Relaxed structures from a DFT study of interstitial O near the interface of amorphous Al2O3 on amorphous In3GaZn2O8

They can include metastable forms and reference structures, such as a clean host or a free molecule. Learned potentials proposed many of the starting structures, and made any amorphous part.

A periodic cell (Al52Ga10In30O159Zn20, charge -2), relaxed in r2SCAN:
271
Lattice="11 0 0 0 11 0 0 0 26.1985" pbc="T T T"
O 7.529 9.454 0.246
O 0.231 10.074 0.187
O 5.391 7.158 0.314
In 8.243 3.554 0.439
O 10.129 4.476 0.58
Zn 3.614 0.345 0.698
Zn 6.909 0.268 0.74
In 2.682 3.722 0.692
Ga 5.809 5.304 0.877
O 7.649 5.439 0.981
O 5.97 3.211 1.087
In 3.416 7.428 1.054
O 1.292 7.842 1.115
In 9.376 9.092 1.088
In 0.056 6.163 1.284
O 3.968 5.226 1.434
Zn 10.935 2.556 1.537
O 9.105 2.125 1.712
O 3.288 9.7 1.655
O 3.398 1.971 1.855
Zn 1.366 9.802 1.919
O 9.446 7.371 2.34
O 5.908 0.11 2.428
O 0.867 0.725 2.526
O 1.332 3.502 2.482
O 8.852 10.425 2.634
In 5.365 2.132 2.751
Zn 8.195 5.765 2.788
O 6.243 5.874 3.118
O 3.841 7.406 3.09
Ga 2.26 1.718 3.358
Zn 4.354 5.262 3.431
Ga 10.349 0.091 3.462
Zn 8.892 2.722 3.516
O 0.599 6.457 3.513
In 4.235 9.53 3.522
O 0.223 9.387 3.607
O 7.174 1.998 3.94
O 9.398 4.547 3.919
Ga 10.221 7.689 4.067
O 3.471 0.427 4.241
O 4.714 3.471 4.231
In 7.265 10.733 4.157
In 0.689 4.43 4.268
Zn 2.327 7.119 4.253
O 6.043 9.054 4.396
O 10.048 1.482 4.593
O 2.728 5.307 4.794
In 6.399 7.045 4.797
O 1.776 2.563 4.958
O 8.563 7.162 5.01
O 2.939 8.706 5.247
Zn 1.177 9.487 5.333
In 6.336 2.892 5.635
O 8.827 10.162 5.625
O 6.864 5.011 5.815
O 10.882 8.052 5.862
Zn 4.309 0.533 5.976
O 6.357 0.556 5.995
In 8.966 5.007 6.021
In 3.181 3.839 6.105
O 0.094 4.849 6.235
In 9.191 1.044 6.473
Zn 1.226 1.555 6.542
O 5.171 6.965 6.466
O 4.544 2.383 6.658
O 8.188 2.946 6.746
In 8.929 8.418 6.857
O 1.207 10.62 6.853
Zn 0.415 6.55 7.045
In 3.845 8.32 7.144
Zn 5.857 5.442 7.418
O 10.668 1.875 7.582
O 4.296 10.358 7.61
O 2.133 2.877 7.73
O 9.397 6.427 7.657
O 1.776 7.748 7.901
O 7.202 8.763 8.007
In 6.428 10.779 7.981
O 4.183 4.715 8.17
Ga 0.945 9.466 8.223
O 8.358 0.56 8.386
In 3.995 2.574 8.717
In 7.801 2.763 8.848
O 10.187 9.162 8.8
O 5.952 1.721 8.934
O 6.869 4.787 9
In 0.417 3.009 9.103
Zn 8.672 5.589 9.246
O 4.34 8.095 9.286
O 9.488 3.839 9.694
Zn 2.319 7.504 9.833
In 6.56 8.184 9.912
O 1.81 9.677 9.851
In 3.952 10.158 9.878
O 3.228 1.115 10.026
In 4.861 5.171 10.124
In 9.285 0.061 10.152
O 6.075 10.23 10.204
Ga 10.177 8.043 10.343
O 10.84 1.365 10.443
O 1.865 3.72 10.411
O 8.522 7.197 10.406
O 0.559 6.91 10.633
Zn 1.474 0.434 10.7
O 4.658 3.226 10.773
Zn 5.987 1.631 10.932
O 7.975 1.651 10.885
O 3.228 6.302 11.087
O 6.031 6.522 11.169
O 9.868 9.512 11.519
Ga 3.019 2.717 11.589
In 9.28 2.924 11.833
In 1.459 5.297 11.848
O 3.725 9.556 12.024
Zn 7.894 6.368 12.127
In 4.49 7.505 12.306
O 2.107 1.266 12.36
O 10.869 3.996 12.419
O 7.963 4.506 12.566
O 5.3 1.241 12.695
O 6.251 8.594 12.677
Zn 5.524 10.363 12.786
O 2.91 4.056 12.87
O 10.027 1.403 13.328
Ga 9.926 8.958 13.298
O 8.702 7.559 13.485
Ga 0.843 1.434 13.643
O 0.634 8.389 13.726
In 2.464 9.489 13.672
O 0.913 5.674 13.996
O 3.403 7.54 14.017
Al 10.975 4.223 14.144
Ga 5.882 2.057 14.213
O 5.675 3.903 14.227
Al 7.531 4.206 14.253
Zn 3.828 4.471 14.405
O 7.694 2.409 14.467
In 7.135 8.519 14.574
O 1.311 10.95 14.625
O 0.957 2.897 14.747
O 6.36 10.474 14.663
O 9.408 9.914 14.819
Al 0.762 7.093 14.937
O 9.445 4.503 14.981
In 9.139 1.079 15.227
O 7.273 5.692 15.325
O 3.063 9.387 15.739
O 10.21 7.25 15.834
O 5.233 1.573 15.937
O 4.039 5.766 15.922
Al 8.967 5.968 15.913
Al 3.633 7.633 15.871
O 5.617 7.665 15.922
O 1.916 6.891 16.219
Al 6.145 0.067 16.29
O 3.005 3.541 16.324
Al 9.766 8.949 16.309
Al 1.818 10.523 16.326
Al 5.767 5.837 16.378
Al 1.236 2.665 16.515
O 8.075 8.445 16.606
O 10.4 2.082 16.681
O 7.832 0.383 16.786
Al 2.366 5.217 16.752
O 2.038 1.159 16.912
Al 4.523 2.853 16.992
O 0.651 4.34 17.041
O 0.272 9.701 16.968
O 5.73 4.164 17.216
O 5.482 9.832 17.341
Al 9.782 3.593 17.392
O 8.883 5.164 17.483
Al 6.517 8.27 17.466
O 8.043 2.877 17.774
O 6.618 6.389 17.948
O 3.857 7.748 17.883
Al 7.275 4.448 18.084
O 2.551 10.251 18.194
Al 7.881 1.236 18.34
Al 4.075 9.427 18.324
O 4.165 2.021 18.481
O 2.545 5.34 18.512
Al 0.842 9.616 18.72
Al 2.495 1.143 18.765
O 1.415 2.621 18.844
O 6.427 0.623 19.124
Al 1.1 4.406 19.141
Al 2.786 6.987 19.075
O 10.165 3.514 19.18
O 1.358 7.996 19.228
O 6.809 8.553 19.203
O 9.3 0.899 19.346
O 10.158 9.097 19.304
O -0.001 5.774 19.426
O 0.764 0.262 19.539
Al 10.848 1.887 19.543
Al 7.184 6.85 19.671
O 7.534 4.682 19.837
Al 10.646 7.442 19.929
Al 5.022 1.502 19.992
Al 9.417 5.045 19.981
O 8.889 6.814 20.046
O 4.492 9.497 20.043
Al 9.425 10.37 20.247
Al 6.286 9.96 20.279
O 3.285 0.879 20.443
O 3.481 6.757 20.688
O 5.955 6.317 20.834
O 5.888 2.818 20.936
O 1.733 4.37 20.989
O 7.911 10.21 21.018
Al 6.201 4.575 21.242
O 0.346 1.964 21.288
O 5.551 0.356 21.375
Al 0.888 0.256 21.465
O 1.923 9.83 21.466
Al 3.696 10.368 21.481
O 9.877 4.638 21.645
O 0.102 7.425 21.643
Al 2.904 5.476 21.743
Al 4.91 7.503 21.709
O 10.328 10.474 21.729
O 6.166 8.763 21.909
Al 1.211 3.158 22.192
Al 6.519 1.641 22.265
O 4.32 4.532 22.273
Al 1.626 8.214 22.373
O 3.557 8.523 22.529
O 8.142 2.324 22.641
Al 0.102 5.785 22.59
Al 7.515 9.605 22.627
O 7.19 4.877 22.74
O 1.882 6.396 22.855
O 2.637 2.407 22.97
Al 8.823 4.142 22.991
O 3.896 10.958 23.271
O 0.937 0.433 23.395
Al 10.391 10.078 23.43
O 7.009 0.1 23.503
Al 4.077 3.283 23.489
O 0.604 4.152 23.486
O 5.026 6.771 23.47
O 8.928 8.945 23.481
O 5.498 2.225 23.628
O 9.732 5.921 23.752
O 0.662 8.852 23.846
Al 2.561 0.872 23.873
Al 6.383 5.792 24.044
Al 4.075 8.118 24.167
Al 8.577 1.648 24.252
Al 5.376 10.957 24.267
Al 9.139 7.402 24.394
O 9.784 0.384 24.575
O 9.32 3.357 24.555
O 7.416 7.117 24.719
O 5.362 9.219 24.75
O 3.868 3.16 25.249
Al 0.044 4.014 25.222
O 6.076 4.536 25.207
O 2.756 8.085 25.291
Al 0.464 0.64 25.393
O 2.27 0.489 25.527
Al 5.65 2.65 25.535
O 7.431 1.856 25.602
Al 0.963 8.471 25.591
Al 6.488 8.259 25.741
O 5.202 0.775 25.83
O 0.508 2.355 25.846
O 10.194 7.717 25.791
O 1.373 5.084 26.011

A periodic cell (Al52Ga10In30O159Zn20, charge -2), relaxed in r2SCAN:
271
Lattice="11 0 0 0 11 0 0 0 26.1985" pbc="T T T"
O 0.22 9.973 0.23
In 8.225 3.493 0.307
O 5.305 7.008 0.327
O 7.451 9.308 0.321
Ga 5.372 5.05 0.378
Zn 3.568 0.18 0.745
In 2.489 3.498 0.655
Zn 6.952 0.122 0.803
O 5.775 3.143 0.878
In 3.334 7.343 1.061
O 1.195 7.64 1.119
In 9.35 8.985 1.091
O 9.305 5.011 1.185
O 3.738 5.07 1.345
In 0.123 5.861 1.484
O 9.088 2.157 1.645
Zn 10.966 2.257 1.592
O 3.217 9.548 1.75
O 3.296 1.862 1.944
Zn 1.28 9.678 1.919
O 1.001 3.781 2.299
O 5.841 0.08 2.428
O 9.397 7.418 2.459
O 0.827 0.687 2.585
O 8.829 10.437 2.584
In 5.362 2.117 2.675
Zn 8.3 5.692 2.653
O 6.432 5.766 2.966
O 3.89 7.198 3.084
Zn 4.45 5.202 3.28
Ga 2.322 1.419 3.484
Zn 8.898 2.723 3.467
O 0.579 6.414 3.631
O 0.239 9.347 3.645
In 4.253 9.347 3.562
Ga 10.292 10.985 3.556
O 7.174 1.958 3.867
O 4.776 3.464 4.135
O 9.444 4.461 4.065
Ga 10.21 7.651 4.136
In 7.252 10.688 4.13
O 3.455 0.209 4.338
In 0.661 4.329 4.329
Zn 2.351 6.983 4.283
O 6.114 8.939 4.309
O 10.03 1.467 4.573
O 2.712 5.172 4.749
In 6.488 6.914 4.71
O 1.797 2.477 4.902
O 8.589 7.118 5.116
O 2.977 8.566 5.242
Zn 1.245 9.408 5.346
In 6.361 2.865 5.573
O 8.879 10.139 5.565
O 6.88 4.956 5.789
O 10.903 8.042 5.922
Zn 4.35 0.486 6.018
O 6.385 0.503 5.975
In 3.181 3.83 6.14
In 8.998 4.964 6.088
O 0.16 4.779 6.341
O 5.23 6.931 6.394
In 9.189 1.026 6.458
Zn 1.249 1.5 6.539
O 4.566 2.364 6.603
O 8.178 2.91 6.752
O 1.282 10.574 6.842
In 8.945 8.397 6.884
Zn 0.437 6.515 7.08
In 3.904 8.244 7.157
Zn 5.881 5.423 7.39
O 10.687 1.833 7.56
O 4.331 10.296 7.611
O 2.16 2.812 7.716
O 9.425 6.396 7.7
O 1.823 7.718 7.908
O 7.227 8.745 8.034
In 6.452 10.748 7.991
O 4.192 4.695 8.134
Ga 0.972 9.432 8.213
O 8.376 0.535 8.373
In 4.021 2.549 8.703
In 7.801 2.749 8.848
O 10.212 9.144 8.792
O 5.962 1.697 8.912
O 6.868 4.78 8.989
In 0.422 2.998 9.076
Zn 8.675 5.572 9.279
O 4.386 8.057 9.288
O 9.492 3.817 9.685
Zn 2.321 7.494 9.845
O 1.827 9.655 9.847
In 3.964 10.129 9.874
O 3.249 1.091 10.011
In 6.584 8.185 9.956
In 9.305 0.061 10.145
In 4.866 5.176 10.106
O 6.084 10.235 10.199
Ga 10.185 8.038 10.345
O 10.864 1.356 10.421
O 1.866 3.716 10.39
O 8.53 7.191 10.419
O 0.561 6.899 10.632
Zn 1.496 0.425 10.692
O 4.661 3.221 10.74
Zn 5.99 1.607 10.92
O 7.982 1.648 10.868
O 3.236 6.295 11.082
O 6.036 6.506 11.185
O 9.869 9.514 11.507
Ga 3.026 2.721 11.577
In 9.279 2.923 11.839
In 1.46 5.289 11.845
O 3.727 9.558 12.014
Zn 7.9 6.369 12.146
In 4.494 7.501 12.313
O 2.107 1.276 12.351
O 10.87 4.001 12.422
O 7.962 4.504 12.55
O 5.291 1.256 12.683
O 6.253 8.614 12.657
Zn 5.505 10.376 12.797
O 2.918 4.057 12.858
O 10.027 1.415 13.319
Ga 9.922 8.979 13.294
O 8.696 7.581 13.48
Ga 0.846 1.456 13.644
O 0.626 8.4 13.703
In 2.453 9.51 13.66
O 0.919 5.684 13.996
O 3.394 7.566 14.006
Ga 5.877 2.08 14.199
O 5.671 3.925 14.203
Al 7.527 4.225 14.243
Al 10.972 4.239 14.15
Zn 3.82 4.477 14.41
O 7.691 2.426 14.454
In 7.133 8.546 14.569
O 1.286 10.959 14.613
O 6.358 10.504 14.654
O 0.948 2.91 14.756
O 9.399 9.937 14.81
Al 0.752 7.113 14.924
O 9.428 4.532 14.958
In 9.137 1.103 15.227
O 7.26 5.727 15.298
O 3.056 9.425 15.716
O 10.198 7.276 15.818
O 5.228 1.608 15.922
O 4.032 5.806 15.905
Al 8.954 5.995 15.896
Al 3.628 7.677 15.864
O 5.607 7.709 15.903
O 1.909 6.937 16.205
Al 6.141 0.105 16.281
O 3 3.579 16.312
Al 9.759 8.976 16.305
Al 1.808 10.547 16.322
Al 5.759 5.878 16.363
Al 1.227 2.696 16.542
O 8.065 8.483 16.601
O 10.382 2.114 16.682
Al 2.357 5.259 16.727
O 7.825 0.421 16.79
O 2.04 1.184 16.887
Al 4.514 2.883 16.985
O 0.634 4.392 17.014
O 0.256 9.73 16.973
O 5.719 4.202 17.197
O 5.469 9.878 17.328
Al 9.755 3.621 17.392
O 8.859 5.191 17.463
Al 6.499 8.316 17.46
O 8.023 2.909 17.786
O 6.601 6.439 17.924
O 3.849 7.81 17.868
Al 7.252 4.483 18.084
O 2.542 10.285 18.186
Al 4.075 9.485 18.337
Al 7.874 1.266 18.354
O 4.159 2.046 18.47
O 2.525 5.401 18.482
Al 0.828 9.675 18.737
Al 2.475 1.169 18.765
O 1.405 2.669 18.77
Al 2.763 7.047 19.04
O 6.418 0.653 19.136
Al 1.075 4.459 19.102
O 10.165 3.557 19.166
O 1.332 8.043 19.228
O 6.774 8.605 19.198
O 10.157 9.164 19.348
O 9.29 0.955 19.375
O 10.976 5.82 19.436
O 0.766 0.317 19.525
Al 10.858 1.923 19.528
Al 7.174 6.895 19.648
O 7.505 4.756 19.822
Al 10.624 7.492 19.934
Al 5.011 1.559 19.996
Al 9.382 5.087 19.972
O 8.877 6.872 20.023
O 4.468 9.611 20.054
Al 6.275 10.033 20.282
Al 9.45 10.444 20.294
O 3.275 0.96 20.459
O 3.467 6.853 20.647
O 5.968 6.41 20.827
O 5.902 2.884 20.903
O 1.752 4.416 20.898
O 7.922 10.214 21.027
O 0.388 2.026 21.25
Al 6.11 4.663 21.264
O 5.575 0.449 21.41
O 1.898 9.904 21.487
Al 3.662 10.466 21.523
Al 0.912 0.356 21.621
O 9.785 4.658 21.634
Al 2.918 5.522 21.654
O 0.062 7.472 21.665
Al 4.887 7.564 21.696
O 10.341 10.563 21.802
O 6.068 8.882 21.899
Al 1.368 3.163 22.094
O 4.366 4.602 22.095
Al 6.448 1.788 22.257
Al 1.619 8.256 22.355
Al 0.058 5.772 22.545
O 3.487 8.556 22.563
Al 7.484 9.562 22.597
O 8.12 2.262 22.697
O 7.101 4.811 22.807
O 1.858 6.386 22.799
O 2.813 2.635 22.934
Al 8.771 4.134 23.02
O 3.917 0.074 23.299
O 0.6 4.101 23.343
O 1.122 0.74 23.442
O 5.043 6.822 23.361
O 8.875 8.791 23.356
Al 10.26 9.877 23.392
Al 4.175 3.578 23.605
O 7.028 10.98 23.623
O 5.559 2.383 23.699
O 9.685 5.836 23.749
O 0.678 8.918 23.855
Al 2.769 1.2 24.09
Al 6.261 5.704 24.141
Al 8.457 1.374 24.22
Al 3.965 7.968 24.154
Al 5.343 10.707 24.257
Al 9.024 7.297 24.378
O 9.807 0.224 24.514
O 9.351 3.272 24.595
O 7.301 7.182 24.635
O 4.757 4.784 24.773
O 5.204 9.065 24.828
Al 0.072 3.716 24.958
Al 0.54 0.467 25.253
O 3.634 2.554 25.263
O 2.65 7.892 25.295
Al 5.53 2.23 25.52
O 2.291 0.266 25.552
O 7.406 1.681 25.637
Al 0.868 8.35 25.596
O 7.021 4.931 25.669
O 10.101 7.729 25.701
O 5.203 0.496 25.849
Al 6.391 8.154 25.773
O 0.504 2.193 25.853
O 0.986 4.808 26.001

A periodic cell (Al52Ga10In30O159Zn20), relaxed in r2SCAN:
271
Lattice="11 0 0 0 11 0 0 0 26.1985" pbc="T T T"
O 0.317 10.052 0.209
O 7.504 9.425 0.292
In 8.23 3.526 0.383
O 5.41 7.055 0.392
Zn 6.91 0.214 0.809
Zn 3.593 0.324 0.77
In 2.427 3.728 0.797
Ga 5.672 5.224 1.008
O 9.108 5.225 1.014
In 3.4 7.41 1.112
In 9.387 9.106 1.093
O 6.019 3.208 1.15
O 1.265 7.725 1.157
O 3.807 5.176 1.448
In 10.987 6.052 1.425
Zn 10.992 2.292 1.644
O 9.123 2.229 1.702
O 3.256 9.651 1.73
O 3.273 1.996 1.957
Zn 1.317 9.722 1.963
O 0.93 3.883 2.321
O 5.83 0.114 2.428
O 9.421 7.481 2.421
O 0.841 0.731 2.612
O 8.846 10.508 2.586
O 6.445 5.698 2.716
In 5.33 2.126 2.784
Zn 8.386 5.717 2.752
O 3.912 7.256 3.151
Zn 4.166 5.196 3.444
Ga 2.319 1.499 3.51
Zn 8.854 2.724 3.53
Ga 10.291 0.031 3.6
O 0.55 6.475 3.608
In 4.253 9.436 3.574
O 0.236 9.394 3.65
O 7.148 1.959 3.944
O 9.397 4.509 4.025
Ga 10.187 7.71 4.133
In 7.246 10.701 4.149
O 4.723 3.515 4.205
O 6.136 8.923 4.197
O 3.521 0.326 4.309
In 0.623 4.406 4.339
Zn 2.292 7.091 4.296
O 10.036 1.518 4.606
In 6.411 6.902 4.602
O 2.651 5.263 4.815
O 1.77 2.558 4.912
O 8.529 7.138 5.024
O 2.938 8.676 5.231
Zn 1.184 9.461 5.395
O 8.884 10.175 5.535
In 6.308 2.871 5.637
O 6.84 4.996 5.676
O 10.845 8.073 5.911
O 6.349 0.479 5.991
Zn 4.31 0.493 6.062
In 8.946 4.989 6.082
In 3.135 3.888 6.21
O 0.099 4.838 6.318
O 5.144 6.922 6.28
In 9.163 1.056 6.48
Zn 1.186 1.576 6.551
O 4.509 2.369 6.618
O 8.125 2.956 6.753
In 8.892 8.419 6.862
O 1.18 10.644 6.868
Zn 0.383 6.556 7.096
In 3.88 8.248 7.144
Zn 5.863 5.473 7.327
O 10.617 1.99 7.53
O 4.295 10.291 7.615
O 2.122 2.838 7.75
O 9.36 6.423 7.665
O 1.786 7.753 7.882
O 7.17 8.734 7.987
In 6.43 10.754 8.011
O 4.171 4.716 8.078
Ga 0.938 9.467 8.233
O 8.365 0.54 8.377
In 3.997 2.544 8.714
O 10.178 9.148 8.786
O 5.954 1.713 8.91
In 7.788 2.772 8.863
O 6.834 4.819 8.916
In 0.387 3.022 9.12
O 4.38 8.029 9.249
Zn 8.643 5.593 9.269
O 9.451 3.848 9.713
Zn 2.283 7.506 9.834
In 6.571 8.168 9.934
O 1.813 9.647 9.855
In 3.955 10.105 9.878
O 3.26 1.068 9.997
In 4.822 5.205 10.059
In 9.28 0.069 10.169
O 6.081 10.214 10.184
Ga 10.163 8.047 10.343
O 10.864 1.339 10.386
O 1.854 3.742 10.398
O 8.508 7.2 10.411
O 0.529 6.892 10.608
Zn 1.506 0.44 10.685
O 4.64 3.248 10.719
Zn 5.966 1.627 10.918
O 7.966 1.663 10.872
O 3.211 6.314 11.062
O 6.024 6.487 11.161
O 9.863 9.515 11.511
Ga 3.016 2.762 11.587
In 9.245 2.934 11.874
In 1.439 5.312 11.854
O 3.741 9.536 12.006
Zn 7.886 6.381 12.148
O 2.117 1.303 12.332
In 4.5 7.476 12.309
O 10.863 3.99 12.428
O 7.973 4.527 12.596
O 6.264 8.583 12.648
O 5.3 1.242 12.675
Zn 5.525 10.356 12.777
O 2.924 4.098 12.857
O 10.037 1.4 13.304
Ga 9.936 8.969 13.295
O 8.714 7.569 13.484
Ga 0.855 1.451 13.623
O 0.641 8.389 13.711
In 2.47 9.486 13.651
O 0.906 5.68 13.996
O 3.407 7.539 14.006
Ga 5.893 2.06 14.189
O 5.683 3.905 14.229
Al 10.974 4.228 14.155
Al 7.528 4.213 14.276
O 7.71 2.411 14.439
Zn 3.843 4.485 14.401
In 7.148 8.527 14.561
O 6.37 10.481 14.636
O 1.322 10.959 14.59
O 0.964 2.901 14.745
O 9.417 9.925 14.811
Al 0.768 7.103 14.934
O 9.463 4.489 15.043
In 9.157 1.083 15.213
O 7.289 5.7 15.342
O 3.081 9.406 15.713
O 10.221 7.261 15.839
O 5.251 1.587 15.916
O 4.056 5.788 15.914
Al 8.978 5.984 15.94
Al 3.649 7.656 15.856
O 5.632 7.69 15.911
O 1.931 6.909 16.211
Al 6.158 0.081 16.26
O 3.022 3.558 16.31
Al 9.776 8.963 16.301
Al 1.835 10.539 16.29
Al 5.778 5.866 16.383
Al 1.253 2.669 16.513
O 8.088 8.458 16.599
O 10.415 2.077 16.681
Al 2.396 5.237 16.73
O 7.84 0.397 16.773
O 2.08 1.168 16.877
O 0.289 9.721 16.942
Al 4.544 2.869 16.968
O 0.669 4.351 17.047
O 5.738 4.189 17.214
O 5.503 9.864 17.335
Al 9.779 3.599 17.358
O 8.894 5.184 17.519
Al 6.531 8.303 17.459
O 8.048 2.889 17.761
O 3.876 7.789 17.858
O 6.62 6.426 17.954
Al 7.278 4.46 18.083
O 2.57 10.273 18.189
Al 7.902 1.244 18.326
Al 4.098 9.462 18.316
O 4.202 2.035 18.464
O 2.556 5.367 18.492
Al 2.532 1.155 18.729
Al 0.844 9.629 18.685
O 1.425 2.607 18.797
Al 2.789 7.026 19.02
Al 1.088 4.409 19.059
O 6.461 0.639 19.151
O 10.185 3.516 19.155
O 1.355 8.018 19.21
O 6.834 8.601 19.203
O 9.31 0.902 19.349
O 10.156 9.109 19.282
O 0.017 5.782 19.44
O 0.775 0.242 19.54
Al 10.866 1.878 19.508
Al 7.203 6.899 19.657
O 7.52 4.69 19.836
Al 9.415 5.053 19.938
Al 10.652 7.458 19.911
Al 5.059 1.54 19.979
O 8.902 6.826 20.025
O 4.523 9.56 20.039
Al 9.439 10.371 20.249
Al 6.313 10.01 20.265
O 3.307 0.937 20.44
O 3.501 6.841 20.632
O 1.762 4.333 20.893
O 6.021 6.389 20.866
O 5.928 2.827 20.966
O 7.927 10.221 21.05
Al 6.194 4.625 21.215
O 0.376 1.932 21.263
Al 0.913 0.229 21.445
O 5.563 0.397 21.404
O 2.004 9.849 21.509
Al 3.752 10.45 21.453
O 9.822 4.647 21.624
Al 2.891 5.505 21.577
O 0.1 7.456 21.639
Al 4.924 7.505 21.744
O 10.363 10.442 21.736
O 4.367 4.587 21.965
O 6.123 8.813 21.98
Al 1.307 3.116 22.083
Al 6.499 1.687 22.298
Al 1.664 8.193 22.367
Al 0.079 5.777 22.519
O 3.541 8.417 22.617
Al 7.519 9.6 22.637
O 8.154 2.292 22.703
O 7.154 4.826 22.799
O 1.869 6.325 22.769
O 2.729 2.425 22.957
Al 8.806 4.107 22.978
Al 4.148 3.423 23.243
O 3.955 10.944 23.285
O 0.985 0.454 23.429
O 0.603 4.06 23.353
Al 10.399 9.994 23.418
O 5.082 6.69 23.534
O 8.92 8.9 23.476
O 7.008 0.092 23.584
O 5.523 2.4 23.685
O 9.761 5.889 23.756
Al 2.628 0.887 23.864
O 0.701 8.823 23.866
Al 6.444 5.755 24.142
Al 4.062 7.98 24.223
Al 8.521 1.487 24.256
Al 5.371 10.817 24.337
Al 9.163 7.368 24.412
O 9.803 0.305 24.576
O 9.321 3.356 24.617
O 3.845 4.39 24.704
O 7.46 7.08 24.824
O 5.314 9.121 24.855
Al 0.052 3.819 24.982
Al 0.517 0.579 25.341
O 2.744 7.966 25.352
O 2.332 0.568 25.541
O 3.881 3.132 25.53
O 6.443 4.573 25.484
O 7.438 1.784 25.642
Al 5.709 2.576 25.569
Al 0.948 8.392 25.62
O 5.177 0.764 25.839
O 10.185 7.756 25.798
Al 6.487 8.195 25.817
O 0.446 2.298 25.883
O 0.917 4.936 26.04
